First-principles data

single Si atom adsorbed on Pt(111) / r2SCAN+rVV10 (remark: the program warned about an electronic state) / shortest distance to an Pt atom at the most stable adsorption site: 2.31 Å / had at the global-minimum site (zero at the clean surface's outermost atom): 1.70 Å / Bader charge in the most favourable adsorption site: 1.29 e / unsigned Hirshfeld spin moment of the adatom in its ground-state adsorption site: 0.00 Bohr magnetons / energy of the hcp hollow relative to the fcc hollow: -0.004 eV